Relaxed structures from a DFT study of atomic Cl adsorbed on Al/Ir-terminated IrAl(110) precovered with 3.9 I per nm²

They can include metastable forms and reference structures, such as a clean host or a free molecule. Learned potentials proposed many of the starting structures, and made any amorphous part.

A slab (Al32ClI4Ir32), relaxed in rev-vdW-DF2 with the first 32 atoms held:
69
Lattice="10.4141 0 0 -3.4714 9.8185 0 0 0 22.5" pbc="T T F"
Ir 0.868 1.227 6
Al 3.471 1.227 6
Ir 6.075 1.227 6
Al 8.678 1.227 6
Al 0 3.682 6
Ir 2.603 3.682 6
Al 5.207 3.682 6
Ir 7.81 3.682 6
Ir -0.868 6.136 6
Al 1.736 6.136 6
Ir 4.339 6.136 6
Al 6.943 6.136 6
Al -1.736 8.591 6
Ir 0.868 8.591 6
Al 3.471 8.591 6
Ir 6.075 8.591 6
Al 0 0 8.126
Ir 2.603 0 8.126
Al 5.207 0 8.126
Ir 7.81 0 8.126
Ir -0.868 2.455 8.126
Al 1.736 2.455 8.126
Ir 4.339 2.455 8.126
Al 6.943 2.455 8.126
Al -1.736 4.909 8.126
Ir 0.868 4.909 8.126
Al 3.471 4.909 8.126
Ir 6.075 4.909 8.126
Ir -2.603 7.364 8.126
Al 0 7.364 8.126
Ir 2.603 7.364 8.126
Al 5.207 7.364 8.126
Ir 0.892 1.216 10.202
Ir 6.089 1.221 10.222
Al 8.694 1.219 10.224
Ir 2.618 3.673 10.223
Ir 7.821 3.668 10.218
Ir -0.848 6.121 10.222
Ir 4.355 6.122 10.222
Ir 0.888 8.581 10.232
Ir 6.097 8.571 10.199
Al 3.49 1.216 10.254
Al 0.016 3.675 10.274
Al 5.218 3.671 10.303
Al 1.756 6.13 10.283
Al 6.959 6.121 10.251
Al -1.709 8.572 10.284
Al 3.481 8.581 10.267
Ir -0.802 2.33 12.271
Ir 4.403 2.324 12.331
Ir 0.984 4.834 12.325
Ir 6.221 4.883 12.329
Ir -2.528 7.237 12.307
Ir 2.756 7.284 12.303
Ir -0.737 9.782 12.305
Ir 4.493 9.795 12.259
Al 1.731 2.432 12.438
Al 5.244 7.374 12.441
Al -3.325 9.717 12.388
Al 6.936 2.452 12.454
Al -1.611 4.805 12.475
Al 3.576 4.84 12.459
Al 0.038 7.322 12.462
Al 1.87 9.742 12.528
Cl 2.057 8.346 14.476
I 8.39 1.393 14.667
I 3.103 1.477 14.692
I 6.599 6.397 14.69
I 0.114 5.155 14.911

A slab (Al32ClI4Ir32), relaxed in rev-vdW-DF2 with the first 32 atoms held:
69
Lattice="10.4141 0 0 -3.4714 9.8185 0 0 0 22.5" pbc="T T F"
Ir 0.868 1.227 6
Al 3.471 1.227 6
Ir 6.075 1.227 6
Al 8.678 1.227 6
Al 0 3.682 6
Ir 2.603 3.682 6
Al 5.207 3.682 6
Ir 7.81 3.682 6
Ir -0.868 6.136 6
Al 1.736 6.136 6
Ir 4.339 6.136 6
Al 6.943 6.136 6
Al -1.736 8.591 6
Ir 0.868 8.591 6
Al 3.471 8.591 6
Ir 6.075 8.591 6
Al 0 0 8.126
Ir 2.603 0 8.126
Al 5.207 0 8.126
Ir 7.81 0 8.126
Ir -0.868 2.455 8.126
Al 1.736 2.455 8.126
Ir 4.339 2.455 8.126
Al 6.943 2.455 8.126
Al -1.736 4.909 8.126
Ir 0.868 4.909 8.126
Al 3.471 4.909 8.126
Ir 6.075 4.909 8.126
Ir -2.603 7.364 8.126
Al 0 7.364 8.126
Ir 2.603 7.364 8.126
Al 5.207 7.364 8.126
Ir 0.886 1.205 10.201
Al 3.495 1.212 10.24
Ir 6.103 1.222 10.219
Al 0.014 3.67 10.235
Ir 2.632 3.671 10.2
Ir 7.82 3.668 10.216
Ir -0.851 6.135 10.219
Ir 4.353 6.128 10.225
Ir 0.878 8.568 10.226
Ir 6.086 8.584 10.225
Al 8.692 1.217 10.27
Al 5.23 3.672 10.295
Al 1.746 6.128 10.262
Al 6.953 6.131 10.259
Al -1.719 8.575 10.296
Al 3.486 8.574 10.294
Ir 4.417 2.338 12.304
Ir -0.747 2.408 12.275
Ir 0.96 4.798 12.265
Ir 6.203 4.876 12.327
Ir 2.693 7.214 12.313
Ir -2.532 7.261 12.329
Ir -0.73 9.792 12.302
Ir 4.472 9.777 12.332
Al 1.794 2.41 12.385
Al -1.662 4.863 12.384
Al 1.866 9.737 12.383
Al -3.363 9.761 12.443
Al 6.994 2.432 12.549
Al 3.569 4.815 12.45
Al 5.207 7.36 12.464
Al 0.025 7.328 12.596
Cl 1.468 7.542 14.489
I 3.173 1.441 14.683
I -0.277 3.931 14.66
I 6.625 6.366 14.703
I 7.365 0.711 14.912

A slab (Al32ClI4Ir32), relaxed in rev-vdW-DF2 with the first 32 atoms held:
69
Lattice="10.4141 0 0 -3.4714 9.8185 0 0 0 22.5" pbc="T T F"
Ir 0.868 1.227 6
Al 3.471 1.227 6
Ir 6.075 1.227 6
Al 8.678 1.227 6
Al 0 3.682 6
Ir 2.603 3.682 6
Al 5.207 3.682 6
Ir 7.81 3.682 6
Ir -0.868 6.136 6
Al 1.736 6.136 6
Ir 4.339 6.136 6
Al 6.943 6.136 6
Al -1.736 8.591 6
Ir 0.868 8.591 6
Al 3.471 8.591 6
Ir 6.075 8.591 6
Al 0 0 8.126
Ir 2.603 0 8.126
Al 5.207 0 8.126
Ir 7.81 0 8.126
Ir -0.868 2.455 8.126
Al 1.736 2.455 8.126
Ir 4.339 2.455 8.126
Al 6.943 2.455 8.126
Al -1.736 4.909 8.126
Ir 0.868 4.909 8.126
Al 3.471 4.909 8.126
Ir 6.075 4.909 8.126
Ir -2.603 7.364 8.126
Al 0 7.364 8.126
Ir 2.603 7.364 8.126
Al 5.207 7.364 8.126
Ir 0.845 1.238 10.203
Al 3.457 1.235 10.224
Ir 6.062 1.233 10.222
Ir 2.582 3.701 10.199
Ir 7.791 3.692 10.231
Ir -0.887 6.151 10.222
Ir 4.324 6.151 10.222
Ir 0.859 8.604 10.218
Ir 6.062 8.6 10.223
Al 8.661 1.238 10.254
Al -0.026 3.7 10.283
Al 5.198 3.691 10.267
Al 6.923 6.143 10.283
Al 1.721 6.152 10.251
Al -1.751 8.597 10.274
Al 3.461 8.601 10.303
Ir 2.539 0.123 12.272
Ir 7.748 0.13 12.33
Ir 4.186 2.477 12.258
Ir 9.417 2.49 12.305
Ir 0.793 5.034 12.307
Ir 5.923 4.987 12.303
Ir 2.458 7.388 12.328
Ir 7.696 7.438 12.325
Al 0.006 0.022 12.438
Al 1.592 2.555 12.388
Al 3.435 4.898 12.441
Al 5.215 0.001 12.454
Al 6.81 2.53 12.528
Al 8.641 4.951 12.463
Al 5.104 7.432 12.457
Al -0.124 7.467 12.474
Cl 6.622 3.924 14.475
I 9.049 0.973 14.691
I 3.762 1.06 14.667
I 2.082 5.88 14.691
I -1.852 7.117 14.913

A slab (Al32I4Ir32), relaxed in rev-vdW-DF2 with the first 32 atoms held:
68
Lattice="10.4141 0 0 -3.4714 9.8185 0 0 0 22.5" pbc="T T F"
Ir 0.868 1.227 6
Al 3.471 1.227 6
Ir 6.075 1.227 6
Al 8.678 1.227 6
Al 0 3.682 6
Ir 2.603 3.682 6
Al 5.207 3.682 6
Ir 7.81 3.682 6
Ir -0.868 6.136 6
Al 1.736 6.136 6
Ir 4.339 6.136 6
Al 6.943 6.136 6
Al -1.736 8.591 6
Ir 0.868 8.591 6
Al 3.471 8.591 6
Ir 6.075 8.591 6
Al 0 0 8.126
Ir 2.603 0 8.126
Al 5.207 0 8.126
Ir 7.81 0 8.126
Ir -0.868 2.455 8.126
Al 1.736 2.455 8.126
Ir 4.339 2.455 8.126
Al 6.943 2.455 8.126
Al -1.736 4.909 8.126
Ir 0.868 4.909 8.126
Al 3.471 4.909 8.126
Ir 6.075 4.909 8.126
Ir -2.603 7.364 8.126
Al 0 7.364 8.126
Ir 2.603 7.364 8.126
Al 5.207 7.364 8.126
Ir 0.883 1.222 10.219
Al 3.483 1.219 10.248
Ir 6.09 1.222 10.219
Al 8.691 1.219 10.249
Ir 2.614 3.67 10.219
Ir 7.821 3.669 10.219
Ir -0.854 6.132 10.219
Al 1.747 6.129 10.248
Ir 4.354 6.131 10.219
Al 6.955 6.128 10.248
Ir 0.877 8.579 10.219
Ir 6.084 8.579 10.219
Al 0.012 3.673 10.29
Al 5.22 3.673 10.289
Al -1.724 8.583 10.289
Al 3.483 8.581 10.29
Ir 2.717 0.001 12.322
Ir 7.924 0.001 12.322
Ir -0.831 2.348 12.322
Ir 4.377 2.348 12.321
Ir 0.981 4.91 12.321
Ir 6.188 4.91 12.322
Ir 2.639 7.257 12.322
Ir 7.847 7.257 12.322
Al -1.615 4.823 12.404
Al 3.593 4.824 12.402
Al -0.031 7.385 12.45
Al 5.176 7.386 12.45
Al -3.35 9.733 12.401
Al 1.858 9.733 12.402
Al 1.705 2.477 12.451
Al 6.913 2.476 12.45
I 3.199 1.418 14.715
I 8.402 1.42 14.714
I 1.46 6.331 14.714
I 6.661 6.337 14.714
